Calculated properties

Ta2WTiC4 (space group I-4m2), (100) surface, 4.4 Å film / PET-MAD-S 1.6 (machine-learned potential) / surface formation energy 1.65 J/m2
MgZn$_{2}$Se$_{3}$ (magnesium zinc selenide) (space group I-4m2, tetragonal) / r²SCAN / lattice constant a 4.066 angstrom / lattice parameter c 17.34 angstrom
Y-Cu-Al compound Y$_{2}$CuAl$_{3}$ (space group P3m1, trigonal), (11-20) facet, 8.9 Å film / r²SCAN / work function 3.90 eV
(110) VGeO$_{4}$ surface (space group I4$_{1}$md, tetragonal), 6.6 Å film / CHGNet 0.3.0 (machine-learned potential) / surface formation energy 0.51 J/m2
Al$_{3}$P$_{2}$As (space group Pm, monoclinic), $\mathrm{P_{Al}}$[0] center (site 3 of 6), 48-atom cell, from the pure elements / r²SCAN / formation energy 3.45 eV
Cs2KMoF6 (space group Fm-3m), neutral Cs vacancy, 30-atom cell / GGA-PBEsol / calculated largest energy gap near the Fermi level 4.382 eV / calculated electronic gap between occupied and empty levels 0.000 eV
ScZrN2 (space group R-3m), (10-10) surface, 9.2 Å film / r²SCAN / average distance from each atom to its closest neighbor 2.133 angstrom / film thickness (nucleus to nucleus) 8.061 angstrom / minimum interatomic distance 1.965 angstrom
Ga$_{2}$AlP$_{3}$ (gallium aluminum phosphide) (space group P-4m2, tetragonal), $\mathrm{Al_{Ga}}$[0] center (site 2 of 3), 48-atom cell / DD-r2SCANH / calculated largest energy gap near the Fermi level 2.421 eV / calculated electronic gap between occupied and empty levels 2.421 eV
Ba$_{2}$SrFe$_{2}$PbO$_{9}$ (space group P-3m1, trigonal) / PBEsol+DMFT / max. long-lived d moment (PM state) 3.793 Bohr magnetons / max. d-shell μ$_{inst}$ 3.949 Bohr magnetons
Sc-Hf-Cu compound ScHfCu, thin (100)-oriented layer, about 8 Å thick, with Ni for the outermost Cu / MGGAC / calculated energy band gap 0.00 eV
Hf-Mo compound Hf$_{4}$Mo$_{3}$ (space group C2/m, monoclinic) / r²SCAN / mean density of states in a window of roughly ±0.4 eV centred on E$_{F}$ 1.120 states/eV per atom
Hf$_{3}$ZrMn$_{2}$GaSb$_{2}$ (space group Amm2, orthorhombic) / GGA-PBEsol (remark: not the ground state) / Hill-averaged Poisson ratio 0.389 / polycrystalline P-wave velocity 3.680 km/s / aggregate shear-wave velocity V$_{S}$ 1.572 km/s / Debye temperature from elastic constants 195.5 K